When Zr(OEt)4 adsorbed on hydroxylated α-Al2O3(0001), with 15.3 bridging OH per nm² (not dissociated, surface concentration 0.73E14 cm-2) is calculated with r2SCAN+rVV10, the net Bader charge of the adsorbate is 0.02 e and the adsorption-induced change in vacuum level, ΔE_vac is -0.22 eV. When In2O3 (Ia-3) with H on 4.17% of the O sites (1.9×10²¹ cm⁻³) (periodic array of neutral dopants, at the undoped r2SCAN lattice, no spin-orbit coupling) is calculated with r²SCAN (remark: the same calculation in HSE06 missed its lab check), the computed doped-minus-undoped band gap difference using the host-like band edges is 0.495 eV. We ran r2SCAN+rVV10//rev-vdW-DF2 on TiBr3 (#148) (remark: not checked against measurements; has imaginary modes; open d shells are described poorly without a U) and found that its formation energy per atom (from solid Ti and Br₂ gas) is -1.7 eV/atom. We ran HSE06 on F interstitial in amorphous Ga-Zn-O (Ga:Zn = 1:2) (site where it relaxes to a fluoride ion in the -1 charge state, d(F–Ga) = 1.95 Å, d(F–Zn) = 2.32, 2.35 Å, EF = EC, μ_F = ½E(F2)) (remark: a learned potential made the glass; not checked against measurements; one site in one model) and found that its formation energy in charge state -1 is -3.03 eV. When the gas-phase ion-pair formation e⁻ + InH2Me → InH2⁺ + CH3⁻ + e⁻ is calculated with CCSD(T)//ωB97X-D3(BJ) (remark: not checked against measurements), the Eth (thermochemical, 0 K) is 9.36 eV. When an unsupported (10-10) film with a thickness of 1.12 nm, made of MoP (#187) (asymmetric slab of 8 atomic layers, ordered N adlayer of 9.7 atoms/nm² on the P-terminated top surface, T = 300 K, transport along [1-210]) is calculated with PBEsol on rescaled r2SCAN geometries (remark: not checked against measurements), the G_ball/W is 8.34 G₀/nm, the Sharvin conductance per unit cross section GSh/A is 0.580 ×10¹⁵ S/m², the per-area ballistic conductance ratio (G/A)/(G/A)_bulk is 0.924, the electrical conductivity normalized to the bulk value for the same constant relaxation time is 0.739 and the ballistic conductance ratio G/G_clean (same crystallographic direction) is 1.03. We ran ωB97M-V/C-PCM//B3LYP-D4 on the silicon nitride wet-etch step in which aqueous H3O⁺ breaks the Si-N bond of the model cluster Si(NH2)2F-NH2 by acid hydrolysis (microsolvated by 3 extra waters, 1 mol/L etchant, associative route) (remark: this method missed its lab check; the change with temperature is unreliable; ωB97M-V's Si-N barriers are far below those from measured etch rates) and found that its log10 of the Eyring rate constant per bond (s⁻¹) at 80 °C and 1 M etchant is 5.0 and its log10 of the Eyring rate constant per bond (s⁻¹) at 160 °C and 1 M etchant is 6.1. We ran ωB97M-V without VV10//ωB97X-D3(BJ) on gaseous TiF4(PH3) (name: tetrafluoro(phosphine)titanium) and found that its dipole moment μ is 4.00 D.